{"formula": "α-cristobalite SiO2 (101) with silanol number αOH = 4.9 nm⁻² (single silanols)", "case": "Si atom (in C5H15N2Si; bonded to 2 N and C, and to O of the surface) of the adsorbed product of the step O-H* + SiMe2(NMe2)2 → O-SiMe(NMe2)2* + CH4, adsorbed at an areal density of 0.61/nm²", "xc": "HSE06 ΔSCF on r²SCAN+rVV10 geometries", "remark": "not checked against measurements; the product may have lower forms", "Si 2p3/2 core-level shift relative to Si bonded to 2 N and 2 C in gas-phase SiMe2(NMe2)2 [eV]": 1.09}
{"formula": "Ru(0001), with a quarter layer of O in hcp hollows (2×2)", "case": "Si atom (bonded to 3 H and N, and to Ru of the surface) of intact adsorbed SiH3(NiPr2), coverage 0.99 per nm²", "xc": "r²SCAN ΔSCF on r²SCAN+rVV10 geometries", "remark": "not checked against measurements; at best metastable, as a reacted form is lower", "Si 2p3/2 core-level shift with respect to gaseous SiH3(NiPr2) (its Si bound to 3 H and N) after addition of the adsorbate-free surface work function [eV]": -0.67, "initial-state part of the Si 2p3/2 shift (relative to Si bonded to 3 H and N in gaseous SiH3(NiPr2), after adding the adsorbate-free surface's work function) [eV]": 1.73, "final-state (screening) part of the Si 2p3/2 shift (relative to Si bonded to 3 H and N in gaseous SiH3(NiPr2), after adding the adsorbate-free surface's work function) [eV]": -2.40}
{"formula": "adsorbate-free Ge(100) with buckled Ge-Ge dimers in a p(2×2) arrangement", "case": "Si atom (in Cl3Si; bonded to 3 Cl, and to Ge of the surface) of reacted SiCl4 (split into Cl3Si (on Ge) and Cl (on Ge)), adsorbed at an areal density of 0.78/nm²", "xc": "r²SCAN ΔSCF on r²SCAN+rVV10 geometries", "remark": "not checked against measurements; other products may be lower", "Si 2p3/2 core-level shift with respect to Si bound to 4 Cl atoms in gaseous SiCl4 [eV]": -3.12, "Si 2p3/2 BE shift, initial-state part (reference: Si bonded to 4 Cl in gas-phase SiCl4) [eV]": -0.95, "screening contribution to the Si 2p3/2 binding energy shift with respect to Si bound to 4 Cl atoms in gaseous SiCl4 [eV]": -2.17}
{"formula": "clean (0001) surface of cobalt", "case": "Si atom (in C3H9Si; bonded to 3 C, and to 3 Co of the surface) of reacted SiHMe3 (split into C3H9Si (on Co) and H (on Co)), adsorbed at an areal density of 1.19/nm²", "xc": "PBEsol ΔSCF on r²SCAN+rVV10 geometries", "remark": "not checked against measurements; other products may be lower", "core-level Si 2p3/2 binding-energy shift (relative to Si bonded to H and 3 C in gaseous SiHMe3, after adding the adsorbate-free surface's work function) [eV]": -1.41}
{"formula": "adsorbate-free (111) surface of CoSi2 with Si/Co/Si as its top three atomic layers", "case": "Si atom (bonded to 4 O, and to Co of the surface) of intact adsorbed Si(OEt)4, adsorbed at an areal density of 0.91/nm²", "xc": "PBEsol ΔSCF on r²SCAN+rVV10 geometries", "remark": "not checked against measurements", "core-level Si 2p3/2 binding-energy shift (relative to Si bonded to 4 O in gaseous Si(OEt)4, after adding the adsorbate-free surface's work function) [eV]": 0.06}
{"formula": "adsorbate-free Si(100) with buckled Si-Si dimers in a p(2×2) arrangement", "case": "Si atom (in C3H9Si; bonded to 3 C, and to Si of the surface) of reacted SiMe3F (split into C3H9Si (on Si) and F (on Si)), adsorbed at an areal density of 0.85/nm²", "xc": "HSE06 ΔSCF on r²SCAN+rVV10 geometries", "remark": "not checked against measurements; other products may be lower", "core-level Si 2p3/2 binding-energy shift (relative to Si bonded to F and 3 C in gaseous SiMe3F) [eV]": -2.26}
{"formula": "clean NiSi(010) (Pnma setting, b the shortest axis)", "case": "Si atom (bonded to 3 H and N) of intact adsorbed trisilylamine, adsorbed at an areal density of 0.89/nm²", "xc": "r²SCAN ΔSCF on r²SCAN+rVV10 geometries", "remark": "not checked against measurements; the thin slab distorts; the surface is metastable, as it has a lower form; partly dissociated, with a bond stretched by over 18%; at best metastable, as a reacted form is lower", "Si 2p3/2 core-level shift with respect to gaseous SiH3(NSi2H6) (its Si bound to 3 H and N) after addition of the adsorbate-free surface work function [eV]": -1.08, "initial-state part of the Si 2p3/2 shift (relative to Si bonded to 3 H and N in gaseous SiH3(NSi2H6), after adding the adsorbate-free surface's work function) [eV]": 1.15, "final-state (screening) part of the Si 2p3/2 shift (relative to Si bonded to 3 H and N in gaseous SiH3(NSi2H6), after adding the adsorbate-free surface's work function) [eV]": -2.23}
{"formula": "hydroxylated (-111) face of monoclinic-phase HfO2 bearing 2.3 terminal and 2.3 bridging OH groups per square nanometer", "case": "Si atom (bonded to 3 O and C, and to O of the surface) of intact adsorbed (3-aminopropyl)triethoxysilane, adsorbed at an areal density of 0.76/nm²", "xc": "PBEsol ΔSCF on r²SCAN+rVV10 geometries", "remark": "not checked against measurements; partly dissociated, with a bond stretched by over 18%; a bond of the surface opens", "core-level Si 2p3/2 binding-energy shift (relative to Si bonded to 3 O and C in gaseous APTES) [eV]": -0.21}
{"formula": "clean (111) surface of rhodium", "case": "Si atom (in SiH; bonded to H, and to 3 Rh of the surface) of reacted SiH2I2 (split into SiH (on Rh), H (on Rh) and 2 × I (on Rh)), adsorbed at an areal density of 1.01/nm²", "xc": "PBEsol ΔSCF on r²SCAN+rVV10 geometries", "remark": "not checked against measurements; other products may be lower", "EB(Si 2p3/2) + Φ(adsorbate-free surface) − EB(Si 2p3/2, Si bonded to 2 H and 2 I in SiH2I2 gas) [eV]": -3.45}
{"formula": "clean (110) surface of NiAl", "case": "Si atom (bonded to H and 3 C) of intact adsorbed SiHMe3, adsorbed at an areal density of 1.08/nm²", "xc": "r²SCAN ΔSCF on r²SCAN+rVV10 geometries", "remark": "not checked against measurements", "core-level Si 2p3/2 binding-energy shift (relative to Si bonded to H and 3 C in gaseous SiHMe3, after adding the adsorbate-free surface's work function) [eV]": -0.96, "initial-state part of the Si 2p3/2 shift (relative to Si bonded to H and 3 C in gaseous SiHMe3, after adding the adsorbate-free surface's work function) [eV]": 1.55, "final-state (screening) part of the Si 2p3/2 shift (relative to Si bonded to H and 3 C in gaseous SiHMe3, after adding the adsorbate-free surface's work function) [eV]": -2.51}
{"formula": "Si3N4 (amorphous, 4.3 NH2 + 4.3 NH per nm²)", "case": "Si atom (bonded to 2 H and 2 Cl, and to N of the surface) of intact adsorbed SiH2Cl2, adsorbed at an areal density of 0.86/nm²", "xc": "PBEsol ΔSCF on r²SCAN+rVV10 geometries", "remark": "not checked against measurements; one small patch, and a learned potential made the glass; the surface is metastable, as it has a lower form", "chemical shift of the silicon 2p3/2 binding energy relative to Si with 2 H and 2 Cl neighbours in SiH2Cl2 vapour [eV]": -2.99}
{"formula": "GaN(10-10) with coadsorbed NH2 and H, one on each first-layer Ga and N atom, respectively", "case": "Si atom (in C3H9Si; bonded to 3 C, and to N of the surface) of the adsorbed product of the step N-H* + SiMe3(NMe2) → N-SiMe3* + HNMe2, adsorbed at an areal density of 1.01/nm²", "xc": "PBEsol ΔSCF on r²SCAN+rVV10 geometries", "remark": "not checked against measurements; the product may have lower forms", "Si 2p3/2 core-electron binding energy shift (ΔCEBE) from Si attached to N and 3 C in an isolated Me3SiNMe2 molecule [eV]": -1.29}